Simulation summary

Within LAK ΔSCF on r²SCAN geometries, an O atom (of a hydroxyl; neighbours Ga at 1.93 Å (which has 5 O), Ga at 2.11 Å (4 O); H at 0.968 Å; 0.97 Å from the defect) at interstitial H (charge -1; as a hydroxyl; nearest metals Ga at 2.4 Å, Ga at 2.6 Å, Zn at 2.7 Å, Ga at 3.0 Å and Ga at 3.2 Å) in amorphous Ga-Zn-O with Ga:Zn = 5:1 (remark: a learned potential made the glass; metals trap two of the electrons; includes a lasting rearrangement of the glass; without the cell's charged background, about 0.2 eV higher per unit of positive charge) is found to have a core-level O 1s binding-energy shift (relative to its element's mean in the defect-free film) of 0.72 eV.
Within HSE06 ΔSCF on r²SCAN+rVV10 geometries, an O atom (bonded to H and O) of intact adsorbed H2O2 on fluorinated monoclinic HfO2(-111), with 18.3 F per nm² (coverage 0.76 per nm²) (remark: not checked against measurements; the surface is metastable, as it has a lower form; a bond of the surface opens; less sure, as electrons probably drifted into a level that the hole pulls down) is found to have a core-level O 1s binding-energy shift (relative to O bonded to H and O in gaseous H2O2) of 0.70 eV.
An O atom (bonded to 1 Si at 1.60 Å and 1 Al at 1.68 Å with an angle of 121°; bonded to the added Al; 4.3 Å into the amorphous SiO2 from the interface) at a Si dangling bond (backed by three O) with Al in place of the Si (charge 0; 3.2 Å into the amorphous SiO2 from the interface) in a stack of SiO2 on Si(001) was studied in PBEsol ΔSCF on HSE06 geometries (remark: atoms' shifts narrowly missed their lab check; one small model of the interface), where its core-level O 1s binding-energy shift (relative to the mean line inside the amorphous SiO2 without the defect) equals -0.72 eV, its initial-state part of the O 1s shift (relative to the mean line inside the amorphous SiO2 without the defect) equals -0.54 eV and its final-state (screening) part of the O 1s shift (relative to the mean line inside the amorphous SiO2 without the defect) equals -0.18 eV.
The complex formed by a substitutional Ga impurity at the Ge site and the H interstitial in rutile germanium dioxide [P4$_2$/mnm, No. 136] (charge 0, atom: O with 2 Ge at 1.86 Å and 1 Ga at 1.94 Å, 1.9 Å from the defect) was studied in PBEsol ΔSCF on r²SCAN geometries (remark: such values missed their lab check), where its core-level O 1s binding-energy shift (relative to the perfect crystal) equals -0.44 eV.
Within LAK ΔSCF on r²SCAN geometries, an O atom (neighbours Ga at 1.88 Å (which has 4 O), Ga at 1.90 Å (4 O), Ga at 1.92 Å (5 O)) in amorphous Ga-Zn-O with Ga:Zn = 2:1 (defect-free, quenched sample 6) (remark: not checked against measurements; a learned potential made the glass) is found to have a core-level O 1s binding-energy shift (relative to its element's mean in the defect-free film) of 0.60 eV.
An O atom (bonded to 3 Zr at 2.06 to 2.13 Å; 2.6 Å from the defect's centre; 2.1 Å into the amorphous ZrO2 from the interface) at interstitial H (charge -1; 0.4 Å into the amorphous SiO2 from the interface) in a stack of amorphous ZrO$_2$/amorphous SiO$_2$ heterostructure was studied in PBEsol ΔSCF on HSE06 geometries (remark: atoms' shifts narrowly missed their lab check; one small model of the interface; includes a wider rearrangement of the stack), where its core-level O 1s binding-energy shift (relative to the same atom without the defect) equals -0.06 eV, its initial-state part of the O 1s shift (relative to the same atom without the defect) equals -0.07 eV and its final-state (screening) part of the O 1s shift (relative to the same atom without the defect) equals 0.01 eV.
Within PBEsol ΔSCF on r²SCAN+rVV10 geometries, a surface O atom (bonded to H and 2 La; accepting an H bond from O; 0.2 Å above the adsorbate-free surface's top heavy atom) beside intact adsorbed HCOOH on hexagonal La$_2$O$_3$(0001) hydroxylated to 10.0 OH groups/nm² (coverage 0.83 per nm²) (remark: its lab check passed, but had no case like this; one of several forms of this termination; the surface is metastable, as it has a lower form; the substrate's O line converged slowly; at best metastable, as a reacted form is lower; a bond of the surface opens; a little less sure, as it converged slowly) is found to have a core-level O 1s binding-energy shift (relative to the substrate's own line) of 2.29 eV.
An O atom (of a hydroxyl; neighbours Ga at 1.86 Å (which has 4 O), Ga at 1.88 Å (5 O); H at 0.994 Å; 0.99 Å from the defect) at interstitial H (charge +1; as a hydroxyl; nearest metals Ga at 2.5 Å, Ga at 2.6 Å, Ga at 2.8 Å, Ga at 2.9 Å and In at 3.1 Å) in amorphous In-Ga-O with In:Ga = 1:2 was studied in LAK ΔSCF on r²SCAN geometries (remark: a learned potential made the glass; includes a lasting rearrangement of the glass; without the cell's charged background, about 0.2 eV higher per unit of positive charge), where its core-level O 1s binding-energy shift (relative to its element's mean in the defect-free film) equals 1.70 eV.
An O atom (neighbours Ga at 1.86 Å (which has 4 O), Ga at 1.93 Å (5 O), In at 2.06 Å (5 O); 3.76 Å from the defect) at an O vacancy (charge 0; the missing O was bonded to 3 Ga; nearest metals Ga at 1.5 Å, Ga at 1.6 Å, Ga at 2.3 Å, In at 3.5 Å and Ga at 3.7 Å) in amorphous In-Ga oxide (In:Ga = 1:5) was studied in r²SCAN ΔSCF (remark: not checked against measurements; a learned potential made the glass), where its core-level O 1s binding-energy shift (relative to its element's mean in the defect-free film) equals -0.27 eV.
An O atom (bonded to 2 Ga at 1.91 Å and 1 Sn at 2.02 Å; bonded to the added Sn; 4.0 Å into the amorphous InGaZnO4 from the interface) at Sn on Ga's site with added F (charge 0; 5.0 Å into the amorphous InGaZnO4 from the interface) in a stack of amorphous SiO2 on amorphous InGaZnO4 (model 2) was studied in PBEsol ΔSCF on HSE06 geometries (remark: atoms' shifts narrowly missed their lab check; one small model of the interface), where its core-level O 1s binding-energy shift (relative to the same atom without the defect) equals 0.11 eV, its initial-state part of the O 1s shift (relative to the same atom without the defect) equals 0.20 eV and its final-state (screening) part of the O 1s shift (relative to the same atom without the defect) equals -0.09 eV.
Within r²SCAN ΔSCF, an O atom (neighbours Zn at 2.04 Å (which has 5 O), In at 2.11 Å (6 O), In at 2.18 Å (3 O), In at 2.23 Å (6 O); 3.4 Å from the defect) at an O vacancy (charge 0; the missing O was bonded to 2 In and 2 Zn; nearest metals In at 1.4 Å, Zn at 1.7 Å, In at 2.6 Å, Zn at 2.7 Å and Zn at 3.0 Å) in amorphous In-Zn-O with In:Zn = 1:1 (remark: not checked against measurements; a learned potential made the glass; it may ionize in a larger cell) is found to have a core-level O 1s binding-energy shift (relative to its element's mean in the defect-free film) of -0.02 eV.
An O atom (bonded to C) of intact adsorbed CO on uncovered (100) face of Si$_{0.5}$Ge$_{0.5}$, reconstructed into asymmetric dimers with primitive (2×2) periodicity (coverage 0.82 per nm²) was studied in r²SCAN ΔSCF on r²SCAN+rVV10 geometries (remark: not checked against measurements; one random arrangement of the alloy; less sure, as electrons probably drifted into a level that the hole pulls down), where its core-level O 1s binding-energy shift (relative to O bonded to C in gaseous CO) equals -4.37 eV and its final-state (screening) part of the O 1s shift (relative to O bonded to C in gaseous CO) equals -5.11 eV.
An added O atom (bonded to 2 Si at 1.64 to 1.68 Å with an angle of 147°; at the interface) at a Si dangling bond (backed by three Si, a model of the Pb1 centre) with added O (charge +1; 0.5 Å into the Si from the interface) in a stack of Si$_4$O$_5$N$_2$ film on the Si(001) substrate was studied in r²SCAN ΔSCF on HSE06 geometries (remark: atoms' shifts narrowly missed their lab check; one small model of the interface), where its core-level O 1s binding-energy shift (relative to the mean line inside the amorphous Si4O5N2 without the defect) equals -0.53 eV.
A substitutional Pt impurity at the Ga site in β-gallium oxide [C2/m, No. 12] (charge -1, on the Ga site with 6 O at 1.94 to 2.07 Å, atom: O with 3 Ga at 1.88 to 2.08 Å and 1 Pt at 2.07 Å, 2.1 Å from the defect) was studied in PBEsol ΔSCF on r²SCAN geometries (remark: such values missed their lab check), where its core-level O 1s binding-energy shift (relative to the same site in the perfect crystal) equals 0.02 eV and its core-level O 1s binding-energy shift (relative to the mean over O's sites in the perfect crystal) equals 0.14 eV.
Within HSE06 ΔSCF, an O atom (bonded to 2 Si at 1.59 to 1.74 Å with an angle of 128°; 2.2 Å from the defect's centre; 4.0 Å into the amorphous SiO2 from the interface) at interstitial H (charge -1; 3.5 Å into the amorphous SiO2 from the interface) in a stack of 4H-SiC(11$\bar{2}$0) surface covered with nitrided SiO$_2$ (remark: atoms' shifts narrowly missed their lab check; one small model of the interface) is found to have a core-level O 1s binding-energy shift (relative to the same atom without the defect) of -2.46 eV.
Within PBEsol ΔSCF on r²SCAN+rVV10 geometries, an O atom (in C3H7O2V; bonded to V) of the adsorbed product of the step O-H* + O-VO(OiPr)2* → (O)2VO(OiPr)* + iPrOH (earlier: VO(OiPr)3 binds at O-H and loses OiPr as iPrOH) on non-crystalline SiO$_2$ carrying 4.1 OH per nm² of surface (coverage 0.69 per nm²) (remark: not checked against measurements; one small patch, and a learned potential made the glass; the surface is metastable, as it has a lower form; the product may have lower forms) is found to have a core-level O 1s binding-energy shift (relative to O bonded to V in gaseous VO(OiPr)3) of 0.72 eV.
Within LAK ΔSCF on r²SCAN geometries, an O atom (neighbours Zn at 1.88 Å (which has 4 O), Zn at 1.95 Å (4 O), In at 2.14 Å (4 O); 2.34 Å from the defect) at an O vacancy with one H 2.6 Å away (charge -1; as H on metal; the missing O was bonded to 2 In and 2 Zn; the metals nearest to the vacant site are In at 1.6 Å, In at 1.9 Å, Zn at 2.6 Å, Zn at 2.7 Å and Zn at 2.9 Å) in amorphous In-Ga-Zn oxide (In:Ga:Zn = 5:1:6) (remark: not checked against measurements; a learned potential made the glass; it may ionize in a larger cell; metals trap two of the electrons, and in HSE06 such forms are almost never as stable as charge +1; without the cell's charged background, about 0.2 eV higher per unit of positive charge) is found to have a core-level O 1s binding-energy shift (relative to its element's mean in the defect-free film) of -0.77 eV.
Within HSE06 ΔSCF on r²SCAN geometries, B on Mg's site next to B on Mg's site in MgO [Fm-3m] (charge +2, atom: O with 1 B at 1.38 Å and 3 Mg at 2.07 to 2.15 Å, 1.4 Å from the defect) (remark: such values missed their lab check) is found to have a core-level O 1s binding-energy shift (relative to the perfect crystal) of 2.24 eV.
Within HSE06 ΔSCF on r²SCAN geometries, an O atom (neighbours Ga at 1.83 Å (which has 4 O), Ga at 1.90 Å (4 O), Ga at 1.93 Å (5 O)) in amorphous Ga-Zn-O with Ga:Zn = 1:1 (defect-free, quenched sample 7) (remark: not checked against measurements; a learned potential made the glass) is found to have a core-level O 1s binding-energy shift (relative to its element's mean in the defect-free film) of 0.51 eV.
An O atom (neighbours Ga at 1.78 Å (which has 3 O), Zn at 2.01 Å (5 O), In at 2.12 Å (5 O); 2.69 Å from the defect) at an O vacancy holding one H (charge +1; as H on metal; the missing O was bonded to 2 Ga and 1 Zn; nearest metals Ga at 1.8 Å, Ga at 1.9 Å, Zn at 2.2 Å, Ga at 2.9 Å and Zn at 3.4 Å) in amorphous In-Ga-Zn oxide (In:Ga:Zn = 1:3:2) was studied in LAK ΔSCF on r²SCAN geometries (remark: not checked against measurements; a learned potential made the glass; without the cell's charged background, about 0.2 eV higher per unit of positive charge), where its core-level O 1s binding-energy shift (relative to its element's mean in the defect-free film) equals 0.00 eV.
An O atom (neighbours Ga at 1.95 Å (which has 5 O), Ga at 2.10 Å (5 O), In at 2.14 Å (5 O), In at 2.17 Å (6 O); 2.45 Å from the defect) at an O vacancy (charge 0; the missing O was bonded to 1 In, 2 Ga and 1 Zn; nearest metals Ga at 1.5 Å, Zn at 1.7 Å, Ga at 2.3 Å, In at 2.3 Å and Ga at 3.5 Å) in amorphous In-Ga-Zn oxide (In:Ga:Zn = 1:4:1) was studied in LAK ΔSCF on r²SCAN geometries (remark: not checked against measurements; a learned potential made the glass), where its core-level O 1s binding-energy shift (relative to its element's mean in the defect-free film) equals 0.24 eV.
An O atom (bonded to 3 Zr at 2.06 to 2.16 Å; 2.2 Å from the defect's centre; 5.6 Å into the amorphous Hf0.5Zr0.5O2 from the interface) at interstitial H (charge +1; 4.6 Å into the amorphous Hf0.5Zr0.5O2 from the interface) in a stack of amorphous Hf$_{0.5}$Zr$_{0.5}$O$_2$/amorphous SiO$_2$ heterostructure was studied in HSE06 ΔSCF (remark: atoms' shifts narrowly missed their lab check; one small model of the interface), where its core-level O 1s binding-energy shift (relative to the mean line inside the amorphous Hf0.5Zr0.5O2 without the defect) equals -0.19 eV.
An O atom (bonded to 3 In at 2.06 to 2.28 Å; 3.4 Å from the defect's centre; 5.4 Å into the amorphous In2O3 from the interface) at Al on In's site with added H (charge +1; 3.5 Å into the amorphous In2O3 from the interface) in a stack of amorphous HfO2 on amorphous In2O3 was studied in PBEsol ΔSCF on HSE06 geometries (remark: atoms' shifts narrowly missed their lab check; one small model of the interface; includes a wider rearrangement of the stack), where its core-level O 1s binding-energy shift (relative to the mean line inside the amorphous In2O3 without the defect) equals -0.14 eV, its initial-state part of the O 1s shift (relative to the mean line inside the amorphous In2O3 without the defect) equals -0.12 eV and its final-state (screening) part of the O 1s shift (relative to the mean line inside the amorphous In2O3 without the defect) equals -0.02 eV.
The Pt interstitial in alpha-alumina [R$\bar{3}$c, No. 167] (charge +4, atom: O with 4 Al at 1.92 to 2.15 Å and 1 Pt at 1.98 Å, 2.0 Å from the defect) was studied in PBEsol ΔSCF on r²SCAN geometries (remark: such values missed their lab check; metastable, as the same atoms form a lower defect), where its core-level O 1s binding-energy shift (relative to the perfect crystal) equals 2.71 eV.